{"compound": "α-Ga2O3 (R-3c) with Zr on 1.56% of the Ga sites (6.5×10²⁰ cm⁻³)", "system": "periodic array of neutral dopants, at the undoped r2SCAN lattice, no spin-orbit coupling", "method": "r2SCAN meta-GGA", "remark": "not checked against measurements", "EF relative to the CB edge [eV]": 0.867}
{"compound": "Si", "space_group": "P63/mmc", "system": "hexagonal-diamond structure, in shear on (0001) along [2-1-10], other stresses relaxed", "method": "r2SCAN meta-GGA", "remark": "not checked against measurements", "engineering shear strain γm corresponding to the stress maximum [%]": 24.5}
{"compound": "freestanding (010)-oriented ZrO2 thin film 2 cation layers thick, cut from the ferroelectric orthorhombic Pca2_1 phase", "system": "top and bottom surfaces each losing 2 O per 27 Å² cell and gaining 2 F per O lost, polar direction c", "method": "r2SCAN+rVV10", "remark": "not checked against measurements; it may have no barrier to the lower form; only metastable", "surface relaxation of the metal-layer spacing d_1,2 compared with the bulk crystal (first layer outermost, mean of both surfaces) [%]": 0.1}
{"compound": "gaseous BMe2(SMe2)", "system": "name: (dimethyl sulfide)dimethylboron", "method": "ωB97M-V//ωB97X-D3(BJ)", "remark": "not checked against measurements", "AEA (anion consists of loosely bound fragments) [eV]": 1.15}
{"compound": "otherwise adsorbate-free GaP(110)", "system": "reaction AsH3(g) + CH3* → AsH2* + CH4(g) (exchange with a surface group; the molecule's H atom bonds to the surface group's C atom, and the rest of the molecule stays on the surface) at a surface Ga atom, H adsorbed on a neighboring P atom, simulation cell of 1.25 nm²", "method": "HSE06-D3(BJ)//r2SCAN+rVV10", "remark": "not checked against measurements", "reactant adsorption energy (negative if bound) [eV]": -0.99, "ΔE from infinitely separated reactants to infinitely separated products [eV]": -0.99, "ΔE (separated reactants → adsorbed products, before desorption) [eV]": -1.27, "ΔE_des (gaseous product) [eV]": 0.28}
{"compound": "SiHI2 adsorbed on Si-terminated C54-TiSi2(111) precovered with 8.8 Br per nm²", "system": "1.36 nm² cell", "method": "rev-vdW-DF2", "remark": "this method missed its lab check on clean surfaces; the surface itself rearranges; the layer rearranges into a lower form than its reference; an adsorbed state may be short-lived; the layer has a lower arrangement that the search missed; the search may have missed a lower arrangement of the layer; may include a further rebuilding of the surface; the layer is metastable", "reaction energy to form it from the gases HI, SiH4 and H2 [eV]": -0.55, "change in adsorbate binding energy from the clean surface (positive = weakened, negative = strengthened) [eV]": 1.93}
{"compound": "diamond(100)-(2×1), with one H on each dimer atom", "system": "etch step H(g) → H (on its neighbour C), with the surface's C-C parted (the first reaction of H• near the C-C back bond of (*C)2(*CH)CH), 1.01 nm² cell", "method": "ωB97M-V//r2SCAN+rVV10 with a CCSD(T) cluster correction", "remark": "not checked against measurements", "adsorption energy before reaction (negative if bound) [eV]": 0.00, "reaction energy referenced to the separated reactants [eV]": 0.80}
{"compound": "4H-SiC", "system": "F_{i}–Cl_{C} center, at the h site of C, total magnetic moment 0 μ_B for q = 0 and 1 μ_B for q = -1, metastable configuration for q = 0", "method": "r2SCAN meta-GGA", "remark": "a lower electronic state was found; such values missed their lab check", "Franck–Condon energy EFC in final charge state 0, from the ground-state geometry of initial charge state -1 [eV]": 0.48, "S (q = 0, from the q = -1 geometry)": 9.7, "effective harmonic phonon energy of the q = 0 potential energy curve in the 0/-1 configuration coordinate diagram [meV]": 44, "Franck–Condon energy EFC in final charge state -1, from the ground-state geometry of initial charge state 0 [eV]": 0.41, "S (q = -1, from the q = 0 geometry)": 8.4, "effective harmonic phonon energy of the q = -1 potential energy curve in the 0/-1 configuration coordinate diagram [meV]": 42}
{"compound": "AlP (F-43m) with C on 3.12% of the Al sites (7.6×10²⁰ cm⁻³)", "system": "periodic array of neutral dopants, at the undoped r2SCAN lattice, no spin-orbit coupling", "method": "HSE06 on r2SCAN geometries", "remark": "not checked against measurements", "calculated band gap of the pristine host [eV]": 2.285}
{"compound": "monoclinic HfO2", "system": "Y_{Hf}–Ta_{Hf} center, charge +1, spin 1/2, about C1 symmetry, nucleus: Hf with 7 O at 2.03 to 2.29 Å, 2.14 Å from the atom with the most spin", "method": "HSE06 hybrid DFT", "N↑ − N↓ in the atom's Voronoi cell [electrons]": -0.013, "local s-channel spin population (PAW-sphere projection) [electrons]": -0.001, "PAW-sphere p spin population of the atom [electrons]": -0.001, "integrated d spin density inside the atomic PAW sphere [electrons]": -0.014}
{"compound": "antipolar orthorhombic (Pbca) Hf0.5Zr0.5O2 with Al on 12.5% of the cation sites and W on 6.25% of the cation sites", "system": "stress-free, one quasi-random Hf13Zr13Al4W2O64 cell", "method": "HSE06 on r2SCAN+rVV10 geometries", "remark": "not checked against measurements", "highest occupied electronic level measured from that of the polar Pca2_1 structure, with energies lined up at the anions [eV]": 0.09, "CBO with respect to the polar Pca21 phase, aligned at the anions [eV]": 0.01}
{"compound": "clean (0001) surface of ruthenium", "system": "Si atom (in Cl3Si; bonded to 3 Cl, and to Ru of the surface) of the adsorbed product of the step SiCl4 → SiCl3* + Cl*, 0.99 nm⁻² coverage", "method": "PBEsol ΔSCF on r2SCAN+rVV10 geometries", "remark": "its lab check passed, but had no case like this; the product may have lower forms", "Si 2p3/2 binding energy (referenced to the Fermi level, calibrated to one measured line) [eV]": 101.33}